## BaSrSbCl [R3m, rhombohedral]
r2SCAN meta-GGA results
formation energy: -1.84 eV per atom